## BaPb4Te5 in Immm
r²SCAN+rVV10 results
5p orbital population per Ba atom (occupied states): 6.0
centroid of the occupied Ba 5p PDOS (E_VBM = 0): -12.88 eV
6s orbital population per Pb atom (occupied states): 2.0
centroid of the occupied Pb 6s PDOS (E_VBM = 0): -7.34 eV
6p orbital population per Pb atom (occupied states): 1.8
5s orbital population per Te atom (occupied states): 1.8

## LiCe4Ge4 in Pnma
r2SCAN meta-GGA results
4p orbital population per Ge atom (occupied states): 2.9
occupied Ge 4p band center relative to the Fermi level: -2.00 eV